Compound & Space group & Case & Theory & Remark & Result & expt. \\
\hline
Sc₂Sb₂STe₅ & - & 2D sheet & r²SCAN & doubtful & ionization potential 5.19 eV & - \\
wolframite-type nickel molybdate & - & at 10 GPa & PBEsol+DMFT & - & largest lasting magnetic moment of any d shell in the paramagnetic regime 1.804 μ_B; largest equal-time local magnetic moment of any d shell 1.865 μ_B & - \\
Ta₂HfSiC₄ & No. 156 & - & r2SCAN+rVV10 & - & density of states within about 0.2 eV of the Fermi energy 0.331 states/eV per atom & - \\
CaCu₄In & No. 216 & at 4 GPa & GGA-PBEsol & - & density of states within about 0.2 eV of the Fermi energy 0.454 states/eV per atom & - \\
Ca3Ti2O7 & Imm2 & - & r²SCAN & - & heat of formation -3.41 eV atom⁻¹ & Ca3Ti2O7 (Cmc21): formation enthalpy = -3950.5 kJ/mol (298 K) \\
WPd₂Au & No. 166 & - & r²SCAN & - & density of states within about 0.2 eV of the Fermi energy 0.773 states/eV per atom; ⟨vF⟩ 4.903 10⁵ m/s & - \\
Hf3W & Immm & - & rev-vdW-DF2 & - & theoretical band gap 0.00 eV & - \\
CdHfSi₂O₇ & No. 5 & - & GGA-PBEsol & - & lowest photon energy hν with α ≥ 10 μm⁻¹ 5.071 eV; power reflection coefficient at 589 nm 9.603 %; refractive index at a wavelength of 589 nm 1.898; extinction coefficient κ (λ = 589 nm) 0.000; extinction coefficient κ (λ = 193 nm) 0.803 & - \\